formula  space group  case  theory  result
Cs6AgAuS2  P-6m2  -  TM  theoretical lowest direct bandgap 1.585 eV
CuAuAl2Se4  I-4  at 1 GPa  HSEsol  theoretical lowest direct bandgap 1.733 eV
C8H26Al2N4  P-1  -  DFT-LDA  theoretical lowest direct bandgap 3.538 eV
ordered Mg0.5Zn0.5SiO3  P3m1  cell parameters taken from CdZnSi2O6  HSE  theoretical lowest direct bandgap 2.369 eV; 50th-percentile optical transition energy 11.26 eV
Cu2CdGeSe2Te2  Fmm2  -  HSE  theoretical lowest direct bandgap 0.605 eV
Mo2SSe3  Pmm2  -  HISS  theoretical lowest direct bandgap 1.361 eV
FePSe  P2_1/c  ε_[001] = +1.5%, uniaxial  HSE  theoretical lowest direct bandgap 1.328 eV; orientationally averaged effective hole mass (harmonic average) 1.204 m_0; total energy per atom referenced to zero strain 3.473 meV atom⁻¹; σ_uniaxial (tensile > 0) 5.309 GPa
Si2GeC3  Cm  ε_biax = +0.8% in the (100) plane  rSCAN  theoretical lowest direct bandgap 2.035 eV